Computed values

Task: estimate the r2SCAN result for an O atom (bonded to 2 Ga and 1 Zn; 2.73 Å from the defect) at an O vacancy (charge +2; the missing O was bonded to 2 Ga and 1 Zn; nearest metals Ga at 2.3 Å, Ga at 2.5 Å, Ga at 2.6 Å, Zn at 3.1 Å and Ga at 3.4 Å) in amorphous Ga-Zn mixed oxide with a molar Ga-to-Zn ratio of 2:1 (remark: not checked against measurements; a learned potential made the glass; without the cell's charged background, about 0.2 eV higher per unit of positive charge; with the core hole its sign may differ).
Answer: initial-state O 1s core-level binding energy shift relative to the O average in the defect-free film 0.40 eV and initial-state O 1s core-level shift (CLS) from the same atom's binding energy in the pristine structure 0.13 eV

Q: What does transition-state theory on PBEsol with r²SCAN+rVV10's prefactor give for one Pt adatom on the Au(111) surface biaxially compressed by 3% (remark: not checked against measurements; only a scale, as the barrier is under 3 kT)?
A: The jump rate per path along the easiest diffusion direction at 100 °C is 1.4e+11 s⁻¹, the jump rate per path along the easiest diffusion direction at 250 °C is 3e+11 s⁻¹ and the jump rate per path along the easiest diffusion direction at 400 °C is 4.6e+11 s⁻¹.

Q: What does r²SCAN-D4//ωB97X-D3(BJ) give for the gas-phase protolysis W(OH)3Cl3 + H2O → W(OH)4Cl2 + HCl (remark: the same calculation in ωB97M-V missed its lab check on activation energies; a lower saddle may exist)?
A: The enthalpy barrier at 298 K with respect to the free reactants on the singlet potential energy surface is 38.6 kJ mol⁻¹.

Q: What does TASK on r²SCAN geometries give for Si3Ge (P-4m2) with Bi on 0.521% of the Si sites (1.9×10²⁰ cm⁻³) (ordered alloy, periodic array of neutral dopants, site beside 2 Si and 2 Ge, at the undoped r2SCAN lattice, site symmetry mm2, no spin-orbit coupling) (remark: not checked against measurements; another form is close in energy, and other methods may prefer it; the sampled k-points may miss some valleys)?
A: The εF − εc is 0.251 eV.